Calculated properties

Q: What does r2SCAN give for Au3 Mn2 Si1 [P4/nmm]?
A: The E_form is -0.09 eV/atom.